First-principles data

## Cl diffusion in bulk bcc Mo
PBEsol results
remark: the same calculation in r2SCAN missed its lab check
Arrhenius activation energy for diffusion, including any point-defect formation term: 3.16 eV

## Sb diffusion in fcc Cu (bulk)
RPBE results
remark: the same calculation in r2SCAN missed its lab check
Arrhenius activation energy for diffusion, including any point-defect formation term: 1.41 eV

## diffusion of Cu along the Σ9 (221)[1-10] symmetric tilt grain boundary of fcc Al
PBEsol results
remark: the same calculation in r2SCAN missed its lab check
diffusion activation energy along [1-10], including any defect formation: 0.49 eV
diffusion activation energy along [11-4], including any defect formation: 0.99 eV
activation energy in the easiest direction minus the bulk value: -0.85 eV
difference between grain-boundary and bulk activation energies plus segregation energy (lowest-barrier direction): -1.24 eV

## Rh self-diffusion along the Σ5 (210)[001] symmetric tilt grain boundary in fcc Rh
PBEsol results
remark: the same calculation in r2SCAN missed its lab check
diffusion activation energy along [001], including any defect formation: 2.10 eV
diffusion activation energy along [1-20], including any defect formation: 2.51 eV
activation energy in the easiest direction minus the bulk value: -1.97 eV

## W self-diffusion along the Σ13 (510)[001] symmetric tilt grain boundary in bcc W
r²SCAN results
remark: this method missed its lab check; a lower path may exist
diffusion activation energy along [001], including any defect formation: 2.93 eV
diffusion activation energy along [1-50], including any defect formation: 5.19 eV
activation energy in the easiest direction minus the bulk value: -2.56 eV

## diffusion of host Ru atoms along the [1-210](10-11) STGB of HCP ruthenium
r²SCAN results
remark: this method missed its lab check
diffusion activation energy along [1-210], including any defect formation: 3.47 eV
diffusion activation energy along [10-1-2], including any defect formation: 4.38 eV